DFT results

the first intermediate in the aqueous cleavage of the Si-Ge bond of SiH2(GeH3)-GeH3 (a cluster model of SiGe) by HF2⁻, no further explicit waters, etchant at 1 mol/L, associative path; at this point: adduct
functional: B3LYP-D4/C-PCM
distance between the central Si and the leaving Ge: 2.394 Å
interatomic distance between Si and F in the new bond: 1.768 Å
angle between the newly formed bond and the leaving-group bond: 95 °

first saddle point along the reaction coordinate for Si–Ge cleavage by OH⁻ in water (SiGe modeled as a Si(GeH3)(OH)2-GeH3 cluster), 6 further explicit waters, etchant at 1 mol/L, associative path; at this point: Si-O forms and H transfer
functional: B3LYP-D4/C-PCM
distance between the central Si and the leaving Ge: 2.393 Å
unsigned wavenumber of the imaginary mode: 298 cm-1
r(Si–O, forming): 2.743 Å
angle θ between the incipient bond and the bond to the leaving group (LG): 74 °

TS-1 of the aqueous oxidation of the Si–Ge bond of Si(GeH3)(OH)F–GeH3 (cluster representing SiGe) by H2O2, 3 further explicit waters, etchant at 1 mol/L, multistep oxidation; at this point: Si-O forms and H transfer
functional: B3LYP-D4/C-PCM
distance between the central Si and the leaving Ge: 2.406 Å
unsigned wavenumber of the imaginary mode: 505 cm-1
r(Si–O, forming): 1.993 Å
angle θ between the incipient bond and the bond to the leaving group (LG): 86 °

first saddle point along the reaction coordinate for Si–Ge cleavage by OH⁻ in water (SiGe modeled as a Si(OH)3-Ge(SiH3)3 cluster), 3 further explicit waters, etchant at 1 mol/L, associative path; at this point: Si-O forms and H transfer
functional: B3LYP-D4/C-PCM
distance between the central Si and the leaving Ge: 2.390 Å
unsigned wavenumber of the imaginary mode: 196 cm-1
r(Si–O, forming): 2.359 Å
angle θ between the incipient bond and the bond to the leaving group (LG): 83 °

third transition state for cleavage of the Si–Ge bond in the SiGe cluster model SiF3-Ge(GeH3)3 by OH⁻ in aqueous solution, 3 further explicit waters, etchant at 1 mol/L, associative path; at this point: Si-O forms
functional: B3LYP-D4/C-PCM
distance between the central Si and the leaving Ge: 4.409 Å
unsigned wavenumber of the imaginary mode: 30 cm-1
r(Si–O, forming): 2.950 Å
angle θ between the incipient bond and the bond to the leaving group (LG): 88 °

TS2, oxidation of Si-Ge by H2O2 in water, cluster Si(GeH3)(OH)2-GeH3 (model of SiGe), 4 further explicit waters, etchant at 1 mol/L, multistep oxidation; at this point: Ge-O forms, Si-Ge breaks, O-O breaks and 2 H transfers
functional: B3LYP-D4/C-PCM
distance between the central Si and the leaving Ge: 2.554 Å
unsigned wavenumber of the imaginary mode: 381 cm-1

third transition state in the aqueous cleavage of the Si-Ge bond of SiH(GeH3)2-GeH3 (a cluster model of SiGe) by F⁻ with NH4⁺, 3 further explicit waters, etchant at 1 mol/L, its parts already together, associative path; at this point: Si-O forms and H transfer
functional: B3LYP-D4/C-PCM
distance between the central Si and the leaving Ge: 4.323 Å
unsigned wavenumber of the imaginary mode: 1121 cm-1
r(Si–O, forming): 2.027 Å
angle θ between the incipient bond and the bond to the leaving group (LG): 41 °

second intermediate in the cleavage of the Si–Ge bond of the SiGe cluster model Si(GeH3)(OH)2-GeH3 by HF2⁻ in aqueous solution, 1 further explicit water, etchant at 1 mol/L, associative path; at this point: with the bond broken and a new group on the center
functional: B3LYP-D4/C-PCM
distance between the central Si and the leaving Ge: 4.194 Å
interatomic distance between Si and F in the new bond: 1.632 Å
angle between the newly formed bond and the leaving-group bond: 99 °

third transition state for cleavage of the Si–Ge bond in the SiGe cluster model Si(GeH3)(OH)2-GeH3 by OH⁻ in aqueous solution, 2 further explicit waters, etchant at 1 mol/L, associative path; at this point: H transfer
functional: B3LYP-D4/C-PCM
distance between the central Si and the leaving Ge: 4.143 Å
unsigned wavenumber of the imaginary mode: 1396 cm-1

solvated intermediate in oxidation of the Si-Ge bond of cluster Si(OH)3-Ge(SiH3)3 (SiGe model) by H2O2 in aqueous solution, 3 further explicit waters, etchant at 1 mol/L, multistep oxidation; at this point: adduct
functional: B3LYP-D4/C-PCM
distance between the central Si and the leaving Ge: 2.434 Å

first intermediate of Si-Ge bond rupture by H2O aided by NH3 in Si(OH)3-GeH3 (cluster representation of SiGe) in water, 3 further explicit waters, etchant at 1 mol/L, associative path; at this point: adduct
functional: B3LYP-D4/C-PCM
distance between the central Si and the leaving Ge: 2.405 Å